crystal & symmetry & system & functional & result \\
\hline
CdPo & P63mc & - & DFT (r2SCAN) & net magnetization 0.00 μB per atom \\
GeRuSiO$_{6}$ & P$\bar{4}$2$_{1}$m & - & DFT (r2SCAN) & maximum magnetic moment on an individual atom 0.86 μB; magnetization 0.00 T; abs((N_↑ − N_↓)/(N_↑ + N_↓)) at E$_{F}$ 0.00 % \\
LiZnAs & P4/nmm & - & the relaxation of a second structure type (r2SCAN) & DFT energy gap shift ΔE$_{g}$ on adopting the C1_b (half-Heusler) structure 0.06 eV; volume difference of the half-Heusler phase relative to the original structure -1.4 % \\
ZnNiSb2S5 & P3m1 & - & r2SCAN+rVV10 & enthalpy of formation -0.41 eV/atom \\
lutetium gallium oxide LuGa$_{3}$O$_{6}$ & P2$_{1}$/c & - & r2SCAN+rVV10 & D$_{calc}$ 7.72 g/cc; decomposition energy ΔE$_{d}$ (compound minus competing phases) 29 meV per atom; cohesive energy 5.67 eV/atom \\
barium samarium magnesium nitride Ba$_{2}$SmMgN$_{3}$ & P2$_{1}$ & - & DFT (r2SCAN) & D$_{calc}$ 5.96 g/cc; decomposition energy ΔE$_{d}$ (compound minus competing phases) 80 meV per atom \\
intermetallic LaTiAg$_{6}$ & P6$_{3}$/mmc & - & DFT (r2SCAN) & D$_{calc}$ 8.53 g/cc; decomposition energy ΔE$_{d}$ (compound minus competing phases) 224 meV per atom; cohesive energy 3.17 eV/atom; N(E$_{F}$) 0.60 per eV per atom \\
Ta$_{3}$CN & P3m1 & - & DFT (r2SCAN) & D$_{calc}$ 15.03 g/cc; cohesive energy 8.09 eV/atom; N(E$_{F}$) 0.139 per eV per atom \\
CoSbF$_{6}$ & P$\bar{1}$ & - & r2SCAN+U+rVV10 & maximum magnetic moment on an individual atom 2.66 μB; magnetization 0.00 T; FM stabilisation energy against the most favourable competing order -13 meV per magnetic atom \\
ScSbF$_{6}$ & Pnma & - & r2SCAN+rVV10 & D$_{calc}$ 4.49 g/cc; decomposition energy ΔE$_{d}$ (compound minus competing phases) 10 meV per atom; cohesive energy 4.93 eV/atom \\
iron palladium sulfide Fe$_{2}$PdS$_{4}$ & Cmmm & - & r2SCAN+rVV10 & maximum magnetic moment on an individual atom 3.40 μB; magnetization 0.19 T; abs((N_↑ − N_↓)/(N_↑ + N_↓)) at E$_{F}$ 16 %; FM stabilisation energy against the most favourable competing order -255 meV per magnetic atom \\
manganese ruthenium silicide MnRu$_{3}$Si$_{4}$ & P1 & - & DFT (r2SCAN) & maximum magnetic moment on an individual atom 3.25 μB; magnetization 0.00 T; abs((N_↑ − N_↓)/(N_↑ + N_↓)) at E$_{F}$ 0.00 %; FM stabilisation energy against the most favourable competing order -35 meV per magnetic atom \\
calcium nitride Ca$_{3}$N$_{2}$ & R$\bar{3}$c & - & DFT (r2SCAN) & B$_{0}$ 77 GPa \\
intermetallic Cs$_{2}$Ba$_{3}$Bi$_{4}$ & P2$_{1}$/c & - & r2SCAN+rVV10 & enthalpy of formation -0.91 eV/atom \\
YFeO$_{2}$(AsO$_{4}$) & P$\bar{1}$ & - & r2SCAN+U+rVV10 & D$_{calc}$ 5.21 g/cc; decomposition energy ΔE$_{d}$ (compound minus competing phases) 151 meV per atom \\
Be$_{7}$SiB$_{2}$C$_{2}$ & Fd$\bar{3}$m & - & diffusion Monte Carlo on cohesion (with LDA's fixed nodes) & DMC atomization energy per atom 4.66 eV/atom \\
chromium titanium vanadium sulfide CrTi$_{2}$V$_{2}$S$_{6}$ & R$\bar{3}$ & - & DFT (r2SCAN) & enthalpy of formation -1.36 eV/atom \\
bismuth scandium iridium oxide BiScIrO$_{6}$ & P2$_{1}$2$_{1}$2 & - & r2SCAN+rVV10 & D$_{calc}$ 7.87 g/cc; decomposition energy ΔE$_{d}$ (compound minus competing phases) 8 meV per atom; cohesive energy 5.31 eV/atom; N(E$_{F}$) 0.05 per eV per atom \\
Co2Ru5 & Cmcm & - & DFT (r2SCAN) & D$_{calc}$ 11.51 g/cc; decomposition energy ΔE$_{d}$ (compound minus competing phases) 31 meV per atom; cohesive energy 5.82 eV/atom; N(E$_{F}$) 0.86 per eV per atom \\
SrYAlTiO$_{6}$ & P2$_{1}$ & substrate: LaAlO3(001) & DFT (r2SCAN) & misfit strain for the best simple match to cubic LaAlO$_{3}$(001) 0.6 %; minimum matching area on cubic LaAlO$_{3}$(001) (misfit ≤ 2%) 29 Å² \\
Ag(HF)(NO3) & P212121 & - & derived from DFT (r2SCAN) & band gap of the r2SCAN starting point for G0W0 2.40 eV \\
PbGeTe2 & Fd-3m & - & r2SCAN+rVV10 & B$_{0}$ 49 GPa \\
vanadium oxide V$_{5}$O$_{6}$ & Fddd & - & DFT (r2SCAN) & maximum magnetic moment on an individual atom 1.96 μB; magnetization 0.00 T; abs((N_↑ − N_↓)/(N_↑ + N_↓)) at E$_{F}$ 0.00 %; FM stabilisation energy against the most favourable competing order -259 meV per magnetic atom \\
chromium germanide CrGe$_{3}$ & Pmma & - & DFT (r2SCAN) & volume 16.7 A^3/atom \\